Computed values

We ran r2SCAN+rVV10//rev-vdW-DF2 on the reaction Rh(CH2CHCH2)(CO)2* → Rh(CO)2* + CH2CHCH2* on Rh(211) precovered with 1.9 CH2CHCH2 per nm² (1.07 nm² cell) (remark: the same calculation in rev-vdW-DF2 missed its lab check on clean surfaces' barriers; the layer rearranges into a higher form than its reference, and a lower one may exist; the slab's lower magnetic state isn't used) and found that its activation barrier from the adsorbed reactant is 0.06 eV and its energy of the transition state relative to the gas-phase reactant is -4.02 eV.
We ran transition-state theory on RPBE with r2SCAN+rVV10's prefactor on a single Mg adatom at an A step (with a square microfacet) of Ir(111) (remark: the same calculation in r2SCAN+rVV10 missed its lab check on barriers) and found that its rate per path of hopping on the terrace (25 °C) is 4.7e+10 s⁻¹ and its rate per path of hopping on the terrace (100 °C) is 1.1e+11 s⁻¹.
When a surface N atom (bonded to 5 Ti, and to Si of the adsorbate; 0.2 Å above the adsorbate-free surface's top heavy atom) beside the adsorbed product of the step SiH2(NHtBu)2 → SiH2(NHtBu)* + NHtBu* on bare (100) face of TiN (coverage 0.86 per nm²) is calculated with PBEsol ΔSCF on r2SCAN+rVV10 geometries (remark: its lab check passed, but had no case like this; the program warned about the relaxation's electronic state; the product may have lower forms), the core-level N 1s binding energy (from the Fermi level, calibrated to one measured line) is 397.90 eV and the core-level N 1s binding-energy shift (relative to the substrate's own line) is 0.47 eV.
We ran binary-encounter-Bethe (BEB) theory on G0W0 levels//ωB97X-D3(BJ) on gaseous Ta(CH2Ph)Cl4 (name: (benzyl)tetrachlorotantalum) (remark: not checked against measurements) and found that its total electron-impact ionization cross section at 70 eV is 35.1 Å², its total electron-impact ionization cross section at 100 eV is 33.7 Å², its total electron-impact ionization cross section at 200 eV is 26.2 Å², its total electron-impact ionization cross section at 500 eV is 15.1 Å² and its total electron-impact ionization cross section at 1000 eV is 9.10 Å².
When hydrogen interstitial defect in a-In-Mg-O, In/Mg = 5/1 (charge -1, with H bonded to In at 1.90 Å, In at 1.97 Å, In at 2.29 Å, and 2.40 Å from the nearest O) is calculated with DFT-r2SCAN (remark: a learned potential made the glass; this method's wavenumbers just missed their lab check), the highest harmonic wavenumber of H is 1422 cm-1 and the Bader charge of H is -0.46 e.
When the N–Ti complex (N_O–Ti_Zr) in monoclinic ZrO2 (P2_1/c, no. 14) (charge +2, at a 3-fold site of O, C1 symmetry) is calculated with HSE06 at r2SCAN's lattice, the bond length N-O (at the defect) is 1.354 Å.
When a Ge atom (bonded to 4 Si at 2.39 to 2.53 Å; 2.3 Å from the defect's centre; 0.5 Å into the Si0.75Ge0.25 from the interface) at a Ge vacancy (charge 0; 2.1 Å into the Si0.75Ge0.25 from the interface) in a stack of SiO2 on Si0.75Ge0.25(001) biaxially strained to the Si lattice constant is calculated with r2SCAN ΔSCF on HSE06 geometries (remark: atoms' shifts narrowly missed their lab check; one small model of the interface; the alloy is an ordered stand-in), the core-level Ge 2p binding-energy shift (relative to the mean line inside the Si0.75Ge0.25 without the defect) is -0.10 eV.
When the band of the O-H stretch of weakly hydrogen-bonded OH bonded to Si (the higher in wavenumber of 2 such; 3 modes per cell) at the reacting site before the step O-H* + HfCp2Cl2 → O-Hf(C5H5)2Cl* + HCl on α-cristobalite SiO2(101) slab bearing 4.9 single silanols (≡Si-OH) per square nanometer of surface (1.6 nm² cell) is calculated with DFT-PBEsol (remark: not checked against measurements), the infrared intensity (per cell, field normal to the surface) is 3.2 km/mol.
When a Zn atom (bonded to 4 O at 1.95 to 2.03 Å) in a-Ga-Zn-O (cation ratio Ga:Zn = 2:1) (defect-free, quenched sample 7) is calculated with LAK on r2SCAN geometries (remark: such values missed their lab check; a learned potential made the glass), the quadrupole coupling C_Q of ⁶⁷Zn is 36.9 MHz.
When interstitial molecular N2 in amorphous gallium zinc oxide (Ga:Zn = 5:1) (mean over sites beside voids, Fermi level at the conduction band minimum, against N2 gas) is calculated with HISS (remark: a learned potential made the glass; not checked against measurements; without dispersion), the formation energy (charge 0) is 1.23 eV.
When the reaction SiH3Cl* → SiH3* + Cl* on Ni/Si-terminated NiSi(111) precovered with 1.9 (Cp) per nm² (1.54 nm² cell) is calculated with rev-vdW-DF2, the Si-Cl distance in the transition state (breaking bond) is 2.37 Å, the magnitude of the transition state's imaginary frequency (rigid slab) is 65 cm-1, the net Bader charge on the adsorbate in the transition state is -0.32 e and the zero-point correction to the forward barrier is -0.01 eV.
When a freestanding nanowire (growth direction [2-1-10], diameter 1.25 nm) of Re (P6_3/mmc, no. 194) (23 atoms per repeat) is calculated with RPBE on rescaled r2SCAN geometries (remark: this method missed its lab check on elements' work functions), the work function is 4.56 eV.
When a shorted capacitor of polar (Pca21) ZrO2 (111) between Ru(0001) electrodes (6 cation planes thick, hcp Ru strained to fit the film, abrupt single-domain model, polarization counted from cubic fluorite, with 1/2 H added for each outermost cation at its top interface, polarized away from the top interface, planes counted from the interface that the polarization points away from) is calculated with r2SCAN+rVV10 (remark: not checked against measurements), the density of states at the Fermi level in cation plane 1 is 0.015 per eV per cation, the density of states at the Fermi level in cation plane 2 is 0.00086 per eV per cation, the density of states at the Fermi level in cation plane 3 is 6.5e-05 per eV per cation, the density of states at the Fermi level in cation plane 4 is 0.00027 per eV per cation, the density of states at the Fermi level in cation plane 5 is 0.0051 per eV per cation and the density of states at the Fermi level in cation plane 6 is 0.10 per eV per cation.
When a-InGaZnO4 cooled at a rate of 3 × 10¹² K/s (defect-free) is calculated with HSE06 on r2SCAN geometries (remark: such values missed their lab check; a learned potential made the glass), the mean size of the quadrupole coupling C_Q of ¹⁷O (mean over 8 quenched samples) is 3.79 MHz, the mean size of the quadrupole coupling C_Q of ¹⁷O (lowest of 8 quenched samples) is 3.47 MHz, the mean size of the quadrupole coupling C_Q of ¹⁷O (highest of 8 quenched samples) is 4.00 MHz, the scatter (1σ) of the mean size of the quadrupole coupling C_Q of ¹⁷O (over 8 quenched samples) is 0.16 MHz, the mean size of the quadrupole coupling C_Q of ⁶⁷Zn (mean over 8 quenched samples) is 22.2 MHz and the mean size of the quadrupole coupling C_Q of ⁶⁷Zn (lowest of 8 quenched samples) is 21.3 MHz.
We ran HSE06-D3(BJ)//r2SCAN+rVV10 on the reaction Si-H* + La(iPrCp)3 → Si-La(iPrCp)2* + iPrCpH (ligand exchange on a hydrogen-ended surface) on H-terminated Si(100)-(2×1) with one H per dimer atom (1.18 nm² cell) (remark: not checked against measurements) and found that its adsorption energy before reaction (negative if bound) is -1.18 eV, its reaction energy (from the separated reactants to the separated products) is 0.36 eV, its reaction energy (from the separated reactants to the separated products, at the best site found) is 0.22 eV, its reaction energy (from the separated reactants to the adsorbed products, before desorption) is -0.15 eV and its desorption energy of the gaseous product is 0.51 eV.
We ran ωB97M-V/SMD//B3LYP-D4 on the GeH(OH)2-SiH3 SiGe cluster at the second transition state of aqueous H2O2 oxidation of its Ge-Si bond (3 further explicit waters, etchant at 1 mol/L, multistep oxidation; at this point: Ge-Si breaks) and found that its Ge-Si Wiberg bond order (bond to the leaving group) is 0.38, its intrinsic atomic orbital charge on the central Ge is 0.69 e and its intrinsic atomic orbital charge on the leaving Si is 0.84 e.